ordered Hf0.5Ti0.5Ni3 in P-6m2, No. 187 was studied in r²SCAN, where its net magnetic moment μ equals 0.0 μB/atom. Within PBE, ordered CsI0.25Br0.75 in Pm-3m, No. 221 is found to have a net magnetic moment μ of 0.0 μB/atom. Within HSE06+D3, O1 Tl1 in R-3m, No. 166 is found to have a net magnetic moment μ of 0.0 μB/atom. Ge1 La1 Ti1 in P4/nmm, No. 129 was studied in r²SCAN, where its net magnetic moment μ equals 0.0 μB/atom.